With r2SCAN ΔSCF, we obtain for interstitial H next to interstitial H in BN (F-43m) (charge 0, atom: B with 4 N at 1.54 to 1.61 Å, 1.6 Å from the defect) (remark: such values missed their lab check, which had only other elements) a B 1s core-level shift (CLS) referenced to the ideal bulk crystal of 0.25 eV, an initial-state contribution to the B 1s core-level shift relative to the perfect crystal of 0.36 eV and a final-state term of the B 1s CLS (referenced to the defect-free bulk) of -0.11 eV.